orthorhombic Mg2Zn2S3Te (Amm2, #38) was studied in MACE-MPA-0 (machine-learned potential), where its polycrystalline shear modulus in the Voigt-Reuss-Hill approximation equals 18.64 GPa, its E_Hill equals 49.81 GPa, its Poisson's ratio (Voigt–Reuss–Hill average) equals 0.336, its longitudinal acoustic velocity (polycrystalline average) equals 4.662 km/s, its transverse wave speed c_T in a polycrystalline solid equals 2.315 km/s and its elastic Debye temperature θ_D equals 267.9 K. Within PBEsol, V2Mo3 (R-3m) is found to have an incompressibility of 248 GPa.